RbCaH3 (rubidium calcium hydride) (space group #221) / AFQMC / K_0: 29 GPa
SrPt2ZnCd (space group I-4m2) / PET-OMAD-S (machine-learned potential) / K_0: 92 GPa
ZrPtS3Se (space group Cm) / rVV10 / K_0: 38 GPa
Al2InGaTe2SeS (space group #8) / PET-OMat-S+D3(BJ) (machine-learned potential) / K_0: 27 GPa